DFT results

According to r²SCAN+D4, Er2PCl2 (P-3m1) has a ρ_calc of 5.99 g/cm³, an energy relative to competing phases of -57 meV/atom and a density of states at the Fermi level of 0.22 per eV per atom.